{"formula": "SnBa2OS3", "sg": "Ama2", "xc": "r2SCAN+rVV10", "computed VBM–CBM gap [eV]": 3.11}
{"formula": "Ca2AuAs", "sg": "Fm-3m", "xc": "r²SCAN", "computed VBM–CBM gap [eV]": 0.47}
{"formula": "SiHS", "sg": "I41", "xc": "HSE06", "computed VBM–CBM gap [eV]": 4.11}
{"formula": "AgRbTe", "sg": "P63/mmc", "xc": "HSE06", "computed VBM–CBM gap [eV]": 1.32}
{"formula": "CsTlLuF5", "sg": "C2221", "xc": "GGA-PBE", "computed VBM–CBM gap [eV]": 5.10}
{"formula": "BeNaRbF4", "sg": "P3m1", "xc": "HSE06", "computed VBM–CBM gap [eV]": 8.64}
{"formula": "Fe4La2Sr2O11", "sg": "Amm2", "xc": "r²SCAN", "computed VBM–CBM gap [eV]": 1.34}
{"formula": "Na2SiO3", "sg": "C2/m", "xc": "HSE06", "computed VBM–CBM gap [eV]": 6.58}
{"formula": "Ba2Si2O5Cl2", "sg": "R32", "xc": "optB86b-vdW", "computed VBM–CBM gap [eV]": 4.86}
{"formula": "InPdLu", "sg": "P-62m", "xc": "r²SCAN", "computed VBM–CBM gap [eV]": 0.00}
{"formula": "LiLaS2", "sg": "Pna21", "xc": "HSE06", "computed VBM–CBM gap [eV]": 3.06}
{"formula": "In(OH)2F·H2O", "sg": "P-1", "xc": "HSE06", "computed VBM–CBM gap [eV]": 5.41}
{"formula": "KSiBO4", "sg": "P63", "xc": "DD-r2SCANH", "computed VBM–CBM gap [eV]": 9.63}
{"formula": "ScTi3N5", "sg": "Cm", "xc": "an optimally tuned hybrid", "computed VBM–CBM gap [eV]": 1.79}
{"formula": "Dy2CoTcO6", "sg": "P21/m", "xc": "r²SCAN", "remark": "4f levels left out", "computed VBM–CBM gap [eV]": 1.07}
{"formula": "LiH2PO4·H2O", "sg": "P1", "xc": "r2SCAN+D4", "computed VBM–CBM gap [eV]": 5.79}